Cd$_3$(BO$_3$)(PO$_4$) (Pna2$_1$); DD-r2SCANH with spin-orbit coupling; calculated E$_{gap}$ 5.5 eV